Calculated properties

Compound & Case & Functional & Remark & Peak cross-section of the O K-edge absorption (1st of 3 peaks) [Mb] & Peak cross-section of the O K-edge absorption (2nd of 3 peaks) [Mb] & Peak cross-section of the O K-edge absorption (3rd of 3 peaks) [Mb] \\
\hline
amorphous InGaZnO4 of low density (5.53 g/cm³) & O atom (neighbours Ga at 1.94 Å (which has 5 O), In at 2.08 Å (4 O), In at 2.19 Å (6 O); 3.5 Å from the defect) at an O vacancy (charge 0; the missing O was bonded to 2 In and 2 Ga; nearest metals Ga at 1.7 Å, In at 1.8 Å, In at 2.4 Å, Ga at 2.5 Å and In at 3.3 Å), 1 eV broadening, energy scale calibrated to ZnO's measured peak & LAK with a full core hole on r2SCAN geometries & not checked against measurements; a learned potential made the glass & 1.05 & 0.61 & 0.49 \\